Task: estimate the GGA-PBEsol result for Pd6Cu3AgSb2 in #8.
Answer: D_calc 10.94 g/cc, mean distance to the closest neighbouring atom 2.659 Å, a 8.054 Å, b-axis lattice constant 7.578 Å, unit-cell parameter c 6.207 Å and β (conventional cell) 108.8 °

As measured, Nb2O5 (phase not stated) has a density of 4.47 g/cm³ (theoretical (fully dense)).
Task: estimate the HSE06+D3 result for Nb2O5 in #11.
Answer: D_calc 4.893 g/cc, mean distance to the closest neighbouring atom 1.824 Å, a 6.648 Å, b-axis lattice constant 3.784 Å, unit-cell parameter c 7.173 Å and β (conventional cell) 89.75 °

Q: What does r²SCAN give for FeAl5Cd in Ama2?
A: The D_calc is 4.609 g/cc, the mean distance to the closest neighbouring atom is 2.498 Å, the a is 8.667 Å, the b-axis lattice constant is 6.590 Å, the unit-cell parameter c is 7.650 Å and the average distance between Al and its 11 nearest neighbours is 2.793 Å.

Q: What does r2SCAN+D3(BJ) give for Bi4SeTe5 in #10?
A: The D_calc is 7.583 g/cc, the mean distance to the closest neighbouring atom is 3.070 Å, the a is 7.522 Å, the b-axis lattice constant is 4.347 Å, the unit-cell parameter c is 10.69 Å and the β (conventional cell) is 103.4 °.

Task: estimate the HSE result for KSn2Se2S2 in #1.
Answer: D_calc 3.671 g/cc, mean distance to the closest neighbouring atom 2.562 Å, a 6.485 Å, b-axis lattice constant 7.449 Å, unit-cell parameter c 9.878 Å and average distance from Se to the nearest atom 2.512 Å

Task: estimate the HSE result for Sb2ScAlO6 in R3m.
Answer: D_calc 5.241 g/cc, mean distance to the closest neighbouring atom 1.955 Å, a 5.605 Å, unit-cell parameter c 14.37 Å, average distance between Al and its 6 nearest neighbours 1.953 Å and average distance between Sc and its 6 nearest neighbours 2.126 Å

Q: What does HSE06+D3 give for Bi3SbS2Se2Te2 in Pm?
A: The D_calc is 6.798 g/cc, the mean distance to the closest neighbouring atom is 2.821 Å, the a is 7.150 Å, the b-axis lattice constant is 4.125 Å, the unit-cell parameter c is 10.53 Å and the β (conventional cell) is 105.4 °.

Q: What does GGA-PBEsol give for La2Pd4AgGa3 in P-4m2?
A: The D_calc is 8.821 g/cc, the mean distance to the closest neighbouring atom is 2.663 Å and the average distance between Pd and its 4 nearest neighbours is 2.590 Å.